Calculated properties

Zr4As3Te2(0001) surface [P-3m1, No. 164]; learned potential, on a structure that it relaxed and DFT didn't; adsorption energy E_ads of OOH (structure optimized and energy computed with a machine-learning interatomic potential) 5.29 eV